Computed values

We ran r2SCAN+rVV10 on a Zn-for-Al substitution in cubic TiAl3 (substituted fraction x = 1/24) (remark: doubtful: it includes the strain energy of another functional's geometry) and found that its substitution energy E_sub is -0.1 eV.